{"compound": "hafnium zirconium oxide (HfZrO4)", "space_group": "No. 7", "system": "gallium–yttrium defect pair (Ga_{Hf}–Y_{Hf}), polar orthorhombic phase, Hf and Zr in alternate (001) planes, charge -1, spin 1/2, about C1 symmetry, nucleus: Hf with 7 O at 2.05 to 2.24 Å, 3.64 Å from the atom with the most spin", "method": "DFT-HSE06", "remark": "a lower, rearranged state exists; the isotropic part lacks core polarization", "smallest-magnitude principal value of the ¹⁷⁷Hf hyperfine tensor [MHz]": -8.02, "intermediate-magnitude principal value of the ¹⁷⁷Hf hyperfine tensor [MHz]": -8.83, "largest-magnitude principal value of the ¹⁷⁷Hf hyperfine tensor [MHz]": -9.02}
{"compound": "monoclinic HfO2", "space_group": "P21/c", "system": "Ca on Hf's site next to Zr on Hf's site, charge -1, spin 1/2, about C1 symmetry, nucleus: Hf with 7 O at 2.03 to 2.27 Å, 3.99 Å from the atom with the most spin", "method": "DFT-HSE06", "remark": "this charge is never the stable one; the isotropic part lacks core polarization", "smallest-magnitude principal value of the ¹⁷⁷Hf hyperfine tensor [MHz]": 4.84, "intermediate-magnitude principal value of the ¹⁷⁷Hf hyperfine tensor [MHz]": 4.95, "largest-magnitude principal value of the ¹⁷⁷Hf hyperfine tensor [MHz]": 15.0}